First-principles data

- tetragonal Ba1 S2 (No. 140): vdW-DF2 computed minimum direct band gap 1.918 eV
- rhombohedral ordered Sn0.125Si0.375Ge0.5 (No. 160): DFT-r2SCAN lowest zone-center optical phonon frequency (negative if imaginary) 49.78 cm⁻¹
- LaYO4 (P1): DFT-r2SCAN average volume per atom 14 A^3/atom
- Mg2Al3InO8 (Cm): DFT-r2SCAN static relative permittivity 16
- tetragonal Cu1 Ta5 (No. 123): PET-OMat-S (machine-learned potential) formation energy from the elements 0.1 eV/atom
- tetragonal As1 Br5 Rb2 (No. 107): DFT-PBEsol (remark: without LO-TO splitting) maximum zone-center phonon frequency (no LO-TO splitting) 275 cm⁻¹
- tetragonal Ba1 Sc1 Zn1 (No. 123): r2SCAN+SOC average volume per atom 29 A^3/atom
- rhombohedral Al1 P1 S1 Zn1 (No. 160): PET-OMat-S (machine-learned potential) elastic stiffness constant C44 37.01 GPa, Hill-averaged Poisson ratio 0.265, longitudinal sound velocity vl (polycrystalline) 6.404 km/s, S-wave velocity of the polycrystalline material 3.621 km/s, Debye characteristic temperature from elastic data 437.9 K
- rhombohedral As4 B1 Ga2 In1 (No. 160), -2.4% equibiaxial strain in (0001): DFT-r2SCAN average volume per atom 21 A^3/atom
- orthorhombic Ge2 Si4 Ti2 V1 (No. 21): DFT-HSE06 density of states within about 0.2 eV of the Fermi energy 0.263 states/eV per atom
- tetragonal Cd1 S1 Se1 Zn1 (No. 115): DFT-PBEsol average volume per atom 23 A^3/atom
- orthorhombic As3 B3 Ga2 Sb2 (No. 44): DFT (LDA) (remark: doubtful: it includes the strain energy of another functional's geometry) formation energy from the elements 0.1 eV/atom
- orthorhombic Be1 S3 Se1 Zn3 (No. 25): vdW-DF3-opt2 formation energy from the elements -0.9 eV/atom
- trigonal Cd1 Ga2 Ge1 O6 (No. 164): TASK hole conductivity effective mass (directional harmonic mean) 1.452 mₑ
- CuInSTe (I212121): PET-MAD-S 1.6 (machine-learned potential) lowest zone-center optical phonon frequency (negative if imaginary) 53.89 cm⁻¹, κl,avg (300 K) 4.876 W/m·K, lattice thermal conductivity (κxx + κyy + κzz)/3 at 300 K with one isotope per element 4.928 W/m·K
- tetragonal Cu1 In3 P2 Se2 (No. 115): DFT-PBEsol elastic stiffness constant C44 35.92 GPa, Hill-averaged Poisson ratio 0.319, longitudinal sound velocity vl (polycrystalline) 4.363 km/s, S-wave velocity of the polycrystalline material 2.251 km/s, Debye characteristic temperature from elastic data 257.4 K